Simulation summary

| Crystal | Space group | System | Theory | Remark | Result | experimental value |
|---|---|---|---|---|---|---|
| Y-Sc compound YSc | P-6m2, No. 187 | under uniaxial strain of +1.5% in the [0001] direction | PET-MAD-S 1.6 (machine-learned potential) | - | energy relative to the unstrained cell 1.486 meV/atom; uniaxial stress, positive in tension 1.068 GPa | - |
| tetragonal lead titanate | P4mm, No. 99 | under uniaxial strain of -1.5% in the [100] direction | PET-OMAD-S (machine-learned potential) | - | lowest optical phonon at the zone centre (negative if imaginary) 94.47 cm⁻¹ | - |
| rock-salt gallium nitride | Fm-3m, No. 225 | 10 GPa | HSE06 | - | calculated smallest direct gap 4.691 eV | GaN (hexagonal, P63mc) at ambient pressure: band gap 3.4 eV |
| ordered In0.5Ga0.5AlSe3 | R3, No. 146 | - | PBEsol | without LO-TO splitting | highest zone-center phonon 296 cm-1 | - |
| ordered SrZr0.5Ti0.5O3 | I4/m, No. 87 | ε_biax = -1.5% in the (110) plane | PBE | - | volume 12.9 Å³/atom | - |
| Li2CuTeS3I | Cm, No. 8 | biaxially strained by +2% in the (010) plane, cell otherwise fixed | PBE | - | electron effective mass 0.41 m_e | - |
| ordered PbS0.75Se0.25 | R-3m, No. 166 | ε_biax = -1.5% in the (0001) plane | MACE-MPA-0 (machine-learned potential) | - | energy relative to the unstrained cell 2.594 meV/atom; mean in-plane stress, positive in tension -0.993 GPa | - |
| ordered ScIn0.5Ga0.5O3 | R3, No. 146 | ε_biax = +0.5% in the (0001) plane | r²SCAN | doubtful | hole mass (harmonic mean over directions) 2.280 m_e | - |
| MnSb2F12 | - | sheet, uniaxially strained in-plane by -0.75%, normal to a shortest lattice vector | PBEsol | - | largest spin moment on one atom 4.135 μB; energy relative to the unstrained cell 0.069 meV/atom; uniaxial stress, positive in tension -0.190 N/m | - |
| Au-In-Sn compound Au4InSn | C2, No. 5 | biaxially strained by +1.6% in the (001) plane, cell otherwise fixed | PBE | - | density of states within about 0.2 eV of the Fermi level 0.325 states/eV per atom | - |
| Fe-Pb compound Fe3Pb2 | R-3m, No. 166 | - | PBEsol | - | density 11.54 g/cm³; mean distance to the nearest neighbour 2.585 Å; lattice constant a 5.394 Å; lattice constant c 19.94 Å; mean distance from the Fe site to its 11 nearest neighbours 2.693 Å | - |
| aluminum gallium cadmium sulfide AlGaCdS4 | - | sheet | r²SCAN | doubtful | work function 6.78 eV | - |
| ordered Ga0.5Al0.5P | P-4m2, No. 115 | - | PBEsol | - | density 3.245 g/cm³; mean distance to the nearest neighbour 2.362 Å; lattice constant a 3.860 Å; lattice constant c 5.451 Å; mean distance from the P site to its 4 nearest neighbours 2.362 Å | - |
| Hg-In compound HgIn | R-3m, No. 166 | ε_biax = -1.2% in the (0001) plane | r²SCAN | doubtful: the k-mesh, or the interpolation on it, may be too coarse | strain normal to the (0001) plane 0.984 % | - |
| Pb2ZrGeN4 | Cm, No. 8 | - | LDA | - | calculated smallest direct gap 2.252 eV | - |
| AgGaSeTe | - | sheet, in the InGaSeTe lattice | PBE | - | density of states within about 0.2 eV of the Fermi level 0.743 states/eV per atom | - |
| RuMoWTiO8 | Pm | - | PET-OMat-S (machine-learned potential) | doubtful: it relaxed to a cell whose proportions differ from the given one's by over 8%; without LO-TO splitting | highest zone-center phonon 780 cm-1 | - |
| barium lead tin oxide Ba2PbSnO6 | P4/mmm, No. 123 | ε_biax = -2.25% in the (001) plane | PBEsol | - | volume 14.5 Å³/atom | - |
| BaLaGaO4 | I4mm | +1.5% uniaxial strain along [001] | PBE | - | lowest optical phonon at the zone centre (negative if imaginary) 71.90 cm⁻¹; mean electronic relative permittivity 4.773; long-wavelength refractive index (mean over directions) 2.185; birefringence (extraordinary less ordinary index) 0.093 | - |
| ordered In0.25Ga0.75Se | Cm, No. 8 | uniaxial [100] strain of +2.25%, laterally clamped | PBE+D3(BJ) | - | hole mass (harmonic mean over directions) 0.216 m_e; energy relative to the unstrained cell 1.058 meV/atom; uniaxial stress, positive in tension 0.650 GPa | - |
| titanium tantalum carbide TiTaC2 | R-3m, No. 166 | in the HfTaC2 lattice | PBEsol | - | mean distance to the nearest neighbour 2.262 Å; mean distance from the Ti site to its 6 nearest neighbours 2.261 Å | - |
| barium iron niobate | Amm2, No. 38 | - | rSCAN | doubtful: it includes the strain energy of another functional's geometry | formation energy -2.82 eV/atom | - |
| ordered AlP0.5As0.25Sb0.25 | Pmm2, No. 25 | uniaxial [001] strain of +3%, laterally clamped | PBE | - | calculated band gap 0.58 eV | - |
| LiYPCl | R3m | +0.75% biaxial strain in the (0001) plane | PBE+D3(BJ) | - | volume 21.4 Å³/atom | - |